Relaxed structures from a DFT study of these cases:
- Cu on Si's site with added H near the interface of SiO2 on Si(001)
- Cu on Si's site near the interface of SiO2 on Si(001)

They can include metastable forms and reference structures, such as a clean host or a free molecule. Learned potentials proposed many of the starting structures, and made any amorphous part.

A periodic cell (CuH7O86Si165, charge -2), relaxed in r2SCAN:
259
Lattice="12.1738 0 0 0 12.1738 0 -0.3008 0.1299 29.8115" pbc="T T T"
O 5.983 6.067 0.097
Si 9.367 11.249 0.113
O 3.823 1.389 0.201
Si 2.471 8.949 0.408
Si 2.274 0.922 0.544
O 10.434 10.099 0.48
Si 4.494 5.551 0.643
Si 11.736 7.679 0.637
Si 7.124 10.565 0.635
Si 5.3 1.921 0.703
Si 11.921 3.909 0.736
Si 7.468 6.616 0.679
Si 9.572 3.288 0.898
O 9.879 0.321 0.992
Si 2.335 10.98 1.685
Si 3.529 7.339 1.827
Si 6.125 0.08 1.93
Si 7.214 8.586 1.938
Si 10.921 9.434 1.928
Si 1.13 2.433 1.951
Si 8.425 4.967 2.04
Si 12.113 5.87 1.985
Si 4.832 3.735 2.074
Si 9.672 1.395 2.219
Si 5.335 8.008 3.249
Si 0.527 10.414 3.172
Si 4.185 11.559 3.155
Si 2.93 3.139 3.323
Si 1.775 6.64 3.266
Si 9.053 9.09 3.334
Si 7.818 0.688 3.438
Si 11.594 1.777 3.449
Si 6.654 4.285 3.416
Si 10.261 5.554 3.393
Si 3.555 1.218 4.572
Si 1.136 8.547 4.554
Si 4.761 9.802 4.639
Si 10.891 3.674 4.696
Si 2.376 4.916 4.731
Si 6.003 6.178 4.652
Si 8.453 10.958 4.674
Si -0.037 12.108 4.731
Si 7.217 2.482 4.794
Si 9.665 7.342 4.768
Si 1.79 0.607 6.032
Si 5.343 1.837 6.028
Si 11.534 7.968 6.033
Si 2.94 9.153 5.987
Si 6.607 10.367 6.02
Si 9.08 3.069 6.082
Si 0.531 4.305 6.057
Si 4.211 5.529 6.052
Si 7.812 6.735 6.068
Si 10.272 11.549 6.055
Si 9.68 1.222 7.403
Si 1.153 2.454 7.382
Si 4.784 3.675 7.396
Si 8.446 4.899 7.418
Si -0.06 6.132 7.407
Si 3.574 7.352 7.396
Si 7.216 8.559 7.421
Si 10.892 9.753 7.435
Si 2.366 10.963 7.398
Si 5.995 12.197 7.385
Si 7.832 0.635 8.742
Si 11.499 1.853 8.751
Si 2.96 3.09 8.761
Si 6.617 4.272 8.761
Si 10.28 5.52 8.763
Si 1.762 6.723 8.772
Si 5.4 7.939 8.78
Si 9.055 9.135 8.788
Si 0.544 10.38 8.784
Si 4.186 11.572 8.759
Si -0.063 0.052 10.128
Si 3.564 1.246 10.1
Si 7.242 2.457 10.123
Si 10.913 3.689 10.116
Si 2.377 4.902 10.15
Si 5.993 6.085 10.137
Si 1.138 8.54 10.132
Si 4.784 9.764 10.132
Si 8.444 10.995 10.111
Si 9.664 7.304 10.16
Si 1.755 0.658 11.503
Si 5.393 1.851 11.454
Si 9.069 3.108 11.476
Si 0.544 4.317 11.505
Si 4.177 5.548 11.541
Si 7.823 6.675 11.509
Si 11.508 7.873 11.505
Si 2.985 9.086 11.48
Si 6.621 10.385 11.471
Si 10.271 11.617 11.467
Si 9.692 1.298 12.829
Si 4.794 3.655 12.838
Si 7.213 8.542 12.805
Si 10.866 9.757 12.769
Si 2.338 10.937 12.766
Si 5.997 12.22 12.829
Si 1.182 2.5 12.892
Si 8.436 4.864 12.934
Si 0.063 6.115 12.919
Si 3.449 7.305 12.942
Si 5.361 7.963 14.117
Si 9.022 9.193 14.117
Si 0.513 10.321 14.113
Si 4.145 11.529 14.131
Si 7.832 0.748 14.159
Si 11.503 1.91 14.229
Si 10.366 5.528 14.157
Si 3.051 3.019 14.284
Si 6.562 4.225 14.273
Cu 1.734 6.673 14.325
Si 9.756 7.409 15.449
Si 8.369 11.06 15.427
Si -0.095 12.149 15.423
Si 5.977 6.172 15.482
Si 1.041 8.518 15.527
Si 4.757 9.741 15.539
Si 3.588 1.096 15.607
Si 10.941 3.741 15.622
Si 7.158 2.4 15.744
Si 2.559 4.849 15.674
H 2.216 6.522 15.765
Si 7.956 6.595 16.628
Si 10.27 11.447 16.725
Si 1.788 0.093 16.814
Si 2.778 9.354 16.801
Si 6.425 10.905 16.752
Si 8.915 3.566 16.872
Si 0.711 4.296 16.949
Si 11.291 8.52 16.894
Si 5.539 1.039 16.975
O 8.316 5.074 17.139
Si 4.386 5.492 17.074
O 10.676 9.977 17.325
O 2.394 10.849 17.373
O 0.409 5.758 17.615
H 5.036 4.384 17.842
H 10.012 0.197 17.865
O 7.82 7.604 17.916
O 3.06 8.392 18.137
O 1.261 0.76 18.214
O 6.883 10.156 18.167
O 0.971 3.347 18.272
O 9.252 3.116 18.426
O 11.375 7.861 18.405
Si 4.146 7.286 18.63
Si 11.725 6.357 18.829
Si 7.014 8.672 18.801
O 10.377 5.496 19.027
O 5.52 8.09 19
Si 1.571 2.083 19.061
Si 4.608 1.355 19.174
O 3.187 2.186 19.252
Si 9.683 4.159 19.59
O 4.354 12.036 19.817
O 3.706 6.721 20.134
O 5.613 2.153 20.184
O 0.434 6.33 20.174
O 7.825 8.816 20.201
O 0.794 1.944 20.487
O 10.763 3.416 20.511
O 8.409 4.627 20.451
H 2.147 11.005 20.566
O 6.07 5.727 20.798
Si 3.472 11.397 21.034
O 7.993 1.479 21.077
H 2.41 7.954 21.086
O 8.705 11.151 21.131
O 10.583 0.872 21.153
Si 11.538 2.194 21.188
Si 4.697 6.363 21.375
Si 6.54 2.039 21.496
Si 7.267 4.925 21.521
Si 8.118 9.695 21.518
Si 9.098 0.447 21.645
Si 0.551 6.93 21.655
O 4.214 10.109 21.683
O 1.746 8.008 21.784
O 6.717 3.522 22.127
O 11.338 7.647 22.062
O 3.334 0.347 22.204
O 5.059 7.698 22.208
O 4.004 5.246 22.321
O 6.73 9.813 22.332
O 9.204 9.034 22.503
O 5.854 1.078 22.624
O 0.771 5.659 22.64
Si 5.237 9.258 22.582
O 11.772 2.642 22.732
O 7.772 5.839 22.768
Si 4.329 1.134 23.193
O 3.89 2.684 23.171
O 9.971 4.576 23.207
Si 10.395 8.236 23.212
O 9.012 0.538 23.267
Si 3.876 4.234 23.572
Si 10.998 3.509 23.853
Si 8.952 5.654 23.856
O 9.736 7.042 24.102
Si 1.074 5.299 24.173
O 11.283 9.153 24.223
O 4.979 9.43 24.187
O 2.459 4.502 24.293
O 11.289 0.238 24.46
Si 9.838 0.936 24.586
O 4.244 0.451 24.671
O -0.091 4.317 24.744
O 5.043 4.508 24.674
O 10.089 2.523 24.756
O 1.136 6.663 25.025
O 1.691 11.994 24.955
O 4.801 7.05 25.128
O 8.389 5.115 25.265
Si 5.431 8.505 25.44
O 7.058 8.49 25.599
Si 0.216 12.159 25.602
Si 3.085 12.275 25.747
Si 11.176 9.377 25.831
O 9.061 0.441 25.891
Si 4.943 5.616 25.851
O 9.583 9.426 26.097
O -0.247 10.751 26.297
Si 1.117 7.373 26.473
O 2.26 8.52 26.494
O 0.314 1.318 26.563
O 11.863 8.135 26.632
Si 8.067 9.261 26.616
O 2.91 1.393 26.719
Si 7.749 5.075 26.741
O 6.278 5.742 26.743
O 3.307 11.003 26.715
O 3.674 5.25 26.762
O 7.449 10.75 26.807
O 4.817 8.973 26.87
O 7.459 3.552 27.181
Si 3.322 9.478 27.249
Si 8.277 12.09 27.181
Si 1.561 1.924 27.456
O 1.754 3.546 27.61
O 1.384 6.205 27.584
O 7.274 1.036 27.754
Si 2.479 5.005 27.811
O 8.73 5.878 27.755
O 8.164 8.468 28.018
Si 7.291 2.517 28.405
O 9.323 11.715 28.353
Si 8.738 7.152 28.796
O 3.019 9.383 28.836
O 1.281 1.203 28.879
H -0.159 4.276 29.135
O 5.897 2.61 29.238
H 6.043 10.481 29.198
O 8.57 2.801 29.342
O 3.165 5.156 29.271
O 10.271 7.429 29.316
O 0.675 8.457 29.806

A periodic cell (CuH7O86Si165, charge -2), relaxed in r2SCAN:
259
Lattice="12.1738 0 0 0 12.1738 0 -0.3008 0.1299 29.8115" pbc="T T T"
O 0.969 8.329 -0.001
O 5.975 6.071 0.099
Si 9.359 11.253 0.117
O 3.813 1.394 0.205
Si 2.465 8.951 0.411
Si 2.264 0.926 0.547
O 10.424 10.1 0.483
Si 4.488 5.554 0.647
Si 11.73 7.682 0.641
Si 7.116 10.568 0.637
Si 5.291 1.925 0.704
Si 11.912 3.913 0.738
Si 7.461 6.619 0.681
Si 9.563 3.291 0.901
O 9.874 0.322 0.999
Si 2.325 10.984 1.686
Si 3.521 7.342 1.831
Si 6.115 0.084 1.931
Si 7.205 8.59 1.94
Si 10.912 9.437 1.931
Si 1.12 2.438 1.955
Si 8.416 4.971 2.042
Si 12.105 5.872 1.989
Si 4.825 3.738 2.077
Si 9.664 1.399 2.223
Si 0.518 10.42 3.174
Si 4.174 11.565 3.155
Si 2.921 3.144 3.325
Si 1.767 6.644 3.27
Si 5.327 8.012 3.252
Si 9.043 9.093 3.336
Si 7.808 0.692 3.44
Si 6.646 4.289 3.418
Si 10.251 5.558 3.396
Si 11.584 1.784 3.454
Si 3.546 1.224 4.574
Si 1.126 8.552 4.556
Si 4.748 9.809 4.638
Si 10.878 3.68 4.703
Si 2.367 4.92 4.735
Si 5.993 6.181 4.655
Si 8.441 10.961 4.675
Si -0.047 12.114 4.733
Si 7.207 2.486 4.795
Si 9.654 7.346 4.771
Si 1.781 0.613 6.033
Si 5.334 1.845 6.03
Si 11.524 7.973 6.035
Si 2.93 9.159 5.989
Si 6.591 10.375 6.018
Si 9.065 3.075 6.09
Si 0.522 4.309 6.06
Si 4.202 5.534 6.056
Si 7.801 6.739 6.071
Si 10.26 11.554 6.053
Si 5.986 0.032 7.386
Si 9.668 1.225 7.404
Si 1.144 2.459 7.385
Si 4.774 3.68 7.402
Si 8.427 4.905 7.428
Si -0.071 6.137 7.409
Si 3.562 7.357 7.399
Si 7.196 8.566 7.416
Si 10.881 9.76 7.434
Si 2.357 10.97 7.398
Si 7.82 0.646 8.747
Si 11.488 1.855 8.75
Si 2.951 3.094 8.766
Si 6.597 4.283 8.78
Si 10.268 5.522 8.763
Si 1.751 6.726 8.775
Si 5.387 7.942 8.785
Si 9.034 9.146 8.775
Si 0.535 10.388 8.78
Si 4.178 11.583 8.758
Si -0.069 0.058 10.131
Si 3.556 1.251 10.107
Si 7.23 2.465 10.135
Si 10.903 3.687 10.116
Si 9.633 7.314 10.138
Si 1.124 8.548 10.126
Si 4.78 9.775 10.126
Si 8.435 11.001 10.108
Si 2.364 4.904 10.154
Si 5.963 6.095 10.164
Si 1.744 0.67 11.512
Si 5.379 1.863 11.466
Si 9.063 3.116 11.483
Si 0.535 4.306 11.502
Si 7.813 6.68 11.512
Si 11.476 7.872 11.472
Si 2.978 9.102 11.466
Si 6.615 10.392 11.471
Si 10.262 11.625 11.465
Si 4.142 5.55 11.576
Si 9.688 1.303 12.833
Si 7.207 8.549 12.806
Si 10.839 9.746 12.75
Si 2.339 10.942 12.763
Si 5.99 12.224 12.829
Si 1.191 2.506 12.914
Si 4.771 3.653 12.868
Si 8.443 4.878 12.944
Si 0.067 6.133 12.864
Si 3.437 7.351 12.959
Si 10.395 5.539 14.144
Si 5.369 7.963 14.131
Si 9.014 9.2 14.124
Si 0.492 10.319 14.079
Si 4.145 11.524 14.137
Si 7.823 0.758 14.158
Si 11.502 1.91 14.234
Si 3.042 3.028 14.345
Si 6.561 4.235 14.276
Cu 1.765 6.676 14.3
H 0.722 7.07 15.414
Si 8.363 11.072 15.425
Si -0.099 12.136 15.427
Si 5.978 6.173 15.497
Si 9.765 7.42 15.451
Si 4.778 9.745 15.544
Si 3.598 1.087 15.607
Si 10.968 3.756 15.626
Si 2.54 4.937 15.603
Si 1.004 8.629 15.634
Si 7.163 2.411 15.746
Si 7.963 6.599 16.627
Si 10.248 11.476 16.735
Si 1.797 0.097 16.807
Si 2.837 9.353 16.841
Si 6.433 10.915 16.77
Si 8.933 3.575 16.864
Si 0.76 4.333 16.935
Si 5.545 1.046 16.983
Si 11.223 8.567 16.964
O 8.33 5.081 17.137
Si 4.348 5.507 17.053
O 10.602 10.014 17.399
O 2.381 10.841 17.368
O 0.397 5.783 17.619
H 9.996 0.268 17.841
H 4.998 4.41 17.844
O 7.844 7.616 17.912
O 1.266 0.784 18.194
O 3.088 8.41 18.178
O 6.886 10.157 18.179
O 0.996 3.384 18.275
O 9.26 3.117 18.418
O 11.339 7.87 18.448
Si 4.165 7.272 18.639
Si 11.717 6.36 18.842
Si 7.029 8.669 18.807
O 10.372 5.497 19.042
O 5.543 8.072 19.011
Si 1.578 2.105 19.05
Si 4.611 1.358 19.18
O 3.193 2.188 19.257
Si 9.683 4.152 19.591
O 4.353 12.035 19.817
O 3.717 6.712 20.141
O 5.617 2.149 20.195
O 0.436 6.333 20.181
O 7.842 8.811 20.206
O 0.795 1.947 20.474
O 10.761 3.41 20.514
O 8.405 4.611 20.453
H 2.15 11.002 20.573
O 6.076 5.719 20.809
Si 3.476 11.395 21.038
O 7.998 1.474 21.081
H 2.421 7.948 21.09
O 8.713 11.147 21.134
O 10.59 0.867 21.156
Si 11.544 2.191 21.185
Si 4.705 6.357 21.384
Si 6.545 2.034 21.505
Si 7.272 4.916 21.529
Si 8.127 9.691 21.523
Si 9.105 0.443 21.649
Si 0.559 6.931 21.662
O 4.221 10.107 21.683
O 1.755 8.009 21.787
O 6.723 3.515 22.14
O 11.348 7.65 22.073
O 3.34 0.343 22.209
O 5.065 7.695 22.214
O 4.009 5.242 22.331
O 6.736 9.809 22.332
O 9.21 9.033 22.512
O 5.86 1.072 22.633
O 0.781 5.659 22.645
Si 5.242 9.256 22.583
O 11.781 2.639 22.729
O 7.781 5.834 22.772
Si 4.334 1.13 23.2
O 3.895 2.68 23.18
O 9.979 4.574 23.21
Si 10.402 8.236 23.222
O 9.016 0.533 23.27
Si 3.882 4.23 23.582
Si 11.006 3.505 23.852
Si 8.96 5.651 23.861
O 9.743 7.04 24.108
Si 1.079 5.297 24.178
O 11.286 9.154 24.233
O 4.982 9.43 24.188
O 2.465 4.501 24.302
O 11.29 0.231 24.465
Si 9.84 0.933 24.589
O 4.245 0.447 24.679
O -0.084 4.311 24.745
O 5.047 4.505 24.684
O 10.096 2.52 24.754
O 1.134 6.662 25.03
O 1.692 11.991 24.962
O 4.801 7.05 25.131
O 8.394 5.113 25.27
Si 5.431 8.506 25.443
O 7.058 8.491 25.601
Si 0.216 12.158 25.608
Si 11.176 9.378 25.84
Si 3.085 12.274 25.754
O 9.06 0.444 25.895
Si 4.946 5.617 25.857
O 9.584 9.427 26.104
O -0.246 10.752 26.308
Si 1.117 7.373 26.477
O 2.259 8.521 26.496
O 0.313 1.319 26.564
O 11.863 8.135 26.64
Si 8.066 9.263 26.62
O 2.909 1.393 26.725
Si 7.751 5.076 26.744
O 6.281 5.748 26.746
O 3.307 11.003 26.724
O 3.677 5.253 26.77
O 7.448 10.752 26.809
O 4.816 8.973 26.872
O 7.455 3.554 27.184
Si 8.273 12.094 27.183
Si 3.321 9.477 27.254
Si 1.559 1.926 27.458
O 1.753 3.548 27.61
O 1.384 6.206 27.589
O 7.268 1.038 27.754
Si 2.478 5.006 27.815
O 8.73 5.879 27.76
O 8.159 8.469 28.022
Si 7.283 2.518 28.407
O 9.318 11.721 28.357
Si 8.734 7.154 28.8
O 3.016 9.38 28.84
O 1.273 1.208 28.882
H -0.167 4.28 29.137
O 5.888 2.612 29.238
H 6.037 10.485 29.199
O 8.561 2.8 29.346
O 3.159 5.155 29.277
O 10.266 7.432 29.32

A periodic cell (CuH7O86Si165, charge -1, net moment 1 μB), relaxed in r2SCAN:
259
Lattice="12.1738 0 0 0 12.1738 0 -0.3008 0.1299 29.8115" pbc="T T T"
O 0.972 8.328 0.001
O 5.977 6.072 0.101
Si 9.363 11.251 0.114
O 3.815 1.392 0.208
Si 2.467 8.95 0.408
Si 2.265 0.925 0.542
O 10.424 10.093 0.48
Si 4.49 5.554 0.644
Si 11.733 7.68 0.637
Si 7.119 10.567 0.632
Si 5.293 1.924 0.7
Si 11.913 3.912 0.733
Si 7.464 6.619 0.677
Si 9.565 3.288 0.896
O 9.88 0.313 1.005
Si 2.326 10.984 1.682
Si 3.523 7.341 1.829
Si 6.117 0.082 1.925
Si 1.121 2.437 1.95
Si 7.207 8.59 1.936
Si 10.912 9.434 1.927
Si 8.418 4.968 2.038
Si 12.106 5.87 1.987
Si 4.827 3.738 2.073
Si 9.665 1.397 2.219
Si 4.175 11.564 3.148
Si 5.329 8.012 3.247
Si 0.518 10.418 3.168
Si 2.923 3.144 3.318
Si 1.769 6.643 3.266
Si 9.044 9.094 3.334
Si 7.808 0.691 3.434
Si 11.585 1.784 3.449
Si 6.648 4.287 3.414
Si 10.252 5.557 3.391
Si 1.127 8.551 4.55
Si 3.548 1.224 4.565
Si 5.995 6.18 4.649
Si 4.75 9.808 4.632
Si 10.879 3.679 4.697
Si 2.367 4.919 4.729
Si 8.441 10.964 4.672
Si -0.047 12.112 4.725
Si 7.208 2.483 4.791
Si 9.654 7.345 4.766
Si 1.781 0.613 6.02
Si 5.335 1.84 6.023
Si 4.204 5.53 6.048
Si 11.523 7.974 6.027
Si 2.931 9.158 5.981
Si 6.59 10.376 6.014
Si 10.26 11.56 6.049
Si 9.067 3.072 6.083
Si 0.521 4.308 6.052
Si 7.802 6.738 6.067
Si 9.67 1.229 7.406
Si 1.142 2.455 7.373
Si 4.778 3.676 7.391
Si 8.431 4.901 7.419
Si -0.073 6.137 7.399
Si 3.565 7.354 7.388
Si 7.195 8.566 7.409
Si 10.877 9.762 7.423
Si 2.359 10.973 7.385
Si 5.984 12.203 7.385
Si 7.82 0.646 8.746
Si 2.954 3.078 8.747
Si 11.494 1.861 8.751
Si 6.603 4.273 8.768
Si 10.269 5.523 8.757
Si 1.751 6.724 8.759
Si 5.387 7.938 8.779
Si 9.03 9.153 8.766
Si 0.531 10.403 8.76
Si 4.172 11.578 8.755
Si -0.072 0.06 10.129
Si 3.556 1.246 10.105
Si 7.236 2.467 10.135
Si 10.909 3.698 10.118
Si 2.372 4.891 10.123
Si 5.981 6.088 10.146
Si 9.618 7.316 10.124
Si 1.117 8.559 10.09
Si 4.774 9.768 10.122
Si 8.426 11 10.108
Si 11.462 7.917 11.434
Si 2.949 9.107 11.45
Si 1.743 0.668 11.511
Si 5.385 1.854 11.46
Si 9.075 3.121 11.485
Si 0.564 4.306 11.498
Si 4.162 5.502 11.535
Si 7.814 6.68 11.518
Si 6.602 10.387 11.472
Si 10.251 11.636 11.46
Si 10.802 9.755 12.746
Si 9.688 1.308 12.836
Si 0.076 6.186 12.799
Si 7.159 8.535 12.808
Si 2.323 10.936 12.769
Si 5.983 12.219 12.829
Si 1.202 2.505 12.923
Si 4.8 3.642 12.87
Si 8.488 4.891 12.947
Si 3.429 7.301 12.873
Si 8.976 9.195 14.125
Si 0.457 10.322 14.074
Si 4.134 11.519 14.136
Si 7.818 0.758 14.153
Si 11.505 1.911 14.239
Si 10.45 5.571 14.182
Si 5.313 7.932 14.156
Si 3.063 3.023 14.349
Si 6.594 4.233 14.282
Cu 1.791 6.606 14.284
H 0.764 7.165 15.421
Si 8.347 11.072 15.42
Si -0.117 12.132 15.444
Si 5.974 6.155 15.506
Si 9.753 7.438 15.466
Si 4.76 9.744 15.548
Si 3.597 1.077 15.614
Si 10.98 3.757 15.641
Si 2.583 4.919 15.642
Si 0.927 8.684 15.695
Si 7.168 2.401 15.753
Si 7.955 6.598 16.639
Si 1.786 0.099 16.813
Si 6.424 10.913 16.773
Si 10.214 11.493 16.75
Si 8.932 3.574 16.873
Si 2.83 9.347 16.853
Si 5.541 1.042 16.992
Si 0.759 4.354 16.956
Si 11.158 8.593 17.022
O 8.322 5.078 17.132
Si 4.373 5.495 17.09
O 2.353 10.83 17.367
O 10.544 10.04 17.452
O 0.393 5.813 17.614
H 9.953 0.311 17.828
H 5.004 4.383 17.869
O 7.837 7.616 17.917
O 1.261 0.802 18.189
O 3.077 8.39 18.174
O 6.888 10.157 18.175
O 1.013 3.404 18.283
O 9.261 3.114 18.42
O 11.306 7.874 18.482
Si 4.166 7.272 18.662
Si 7.029 8.675 18.817
Si 11.712 6.362 18.858
O 10.376 5.484 19.029
O 5.537 8.086 19.006
Si 1.583 2.115 19.059
Si 4.611 1.351 19.193
O 3.198 2.191 19.253
Si 9.684 4.147 19.6
O 4.341 12.027 19.812
O 5.623 2.139 20.195
O 0.439 6.333 20.185
O 3.719 6.715 20.155
O 7.843 8.816 20.208
O 8.404 4.614 20.448
O 0.799 1.954 20.476
O 10.767 3.408 20.514
H 2.146 10.998 20.584
O 6.076 5.72 20.809
Si 3.474 11.391 21.048
O 8.005 1.475 21.079
H 2.426 7.952 21.109
O 8.718 11.148 21.132
O 10.596 0.866 21.153
Si 11.547 2.19 21.194
Si 4.71 6.356 21.401
Si 6.552 2.03 21.51
Si 7.274 4.917 21.532
Si 8.131 9.696 21.531
Si 9.11 0.443 21.651
Si 0.56 6.931 21.671
O 4.223 10.103 21.684
O 1.747 8.018 21.79
O 6.725 3.514 22.136
O 11.344 7.642 22.072
O 3.347 0.347 22.209
O 5.072 7.697 22.219
O 4.013 5.24 22.34
O 6.737 9.815 22.333
O 9.213 9.032 22.513
O 5.866 1.068 22.634
O 0.791 5.657 22.646
Si 5.245 9.259 22.592
O 11.784 2.641 22.734
O 7.784 5.835 22.77
Si 4.341 1.129 23.206
O 3.904 2.679 23.181
O 9.98 4.573 23.21
Si 10.403 8.234 23.226
O 9.02 0.536 23.27
Si 3.885 4.227 23.592
Si 11.007 3.506 23.858
Si 8.962 5.65 23.863
O 9.743 7.039 24.111
Si 1.083 5.296 24.183
O 11.292 9.151 24.231
O 4.985 9.432 24.194
O 2.466 4.494 24.307
O 11.293 0.232 24.464
Si 9.844 0.933 24.591
O 4.25 0.444 24.681
O -0.085 4.315 24.748
O 5.051 4.504 24.691
O 10.097 2.52 24.758
O 1.141 6.662 25.031
O 1.697 11.991 24.961
O 4.806 7.049 25.132
O 8.393 5.111 25.269
Si 5.435 8.505 25.447
O 7.063 8.49 25.601
Si 0.221 12.157 25.606
Si 11.181 9.378 25.84
Si 3.089 12.273 25.756
O 9.059 0.443 25.894
Si 4.949 5.618 25.862
O 9.588 9.428 26.101
O -0.242 10.752 26.306
Si 1.12 7.373 26.478
O 2.263 8.52 26.499
O 0.316 1.32 26.561
O 11.866 8.134 26.64
Si 8.071 9.262 26.618
O 2.912 1.393 26.726
Si 7.752 5.074 26.744
O 3.311 11.003 26.727
O 3.679 5.256 26.773
O 6.284 5.748 26.753
O 7.451 10.749 26.812
O 4.821 8.972 26.877
O 7.456 3.551 27.182
Si 8.274 12.092 27.182
Si 3.325 9.476 27.254
Si 1.561 1.927 27.454
O 1.755 3.548 27.612
O 1.384 6.206 27.591
O 7.267 1.033 27.756
Si 2.478 5.006 27.815
O 8.735 5.873 27.761
O 8.166 8.467 28.02
Si 7.284 2.515 28.403
O 9.321 11.724 28.357
Si 8.738 7.151 28.795
O 3.021 9.38 28.842
O 1.273 1.209 28.88
H -0.163 4.282 29.135
O 5.89 2.612 29.238
H 6.035 10.481 29.197
O 8.561 2.796 29.346
O 3.159 5.154 29.279
O 10.269 7.426 29.321
